Simulation summary

ordered CuGa$_{0.5}$Al$_{0.5}$O$_2$ (space group P$\bar{3}$m1, trigonal) (using the Cu$_2$InAlO$_4$ cell parameters) was studied in rSCAN, where its calculated E$_g$^dir equals 1.961 eV.
ordered Hf$_{0.5}$Ti$_{0.5}$O$_2$ (space group Pmn2$_1$, orthorhombic) was studied in GGA-PBE, where its calculated E$_g$^dir equals 2.127 eV.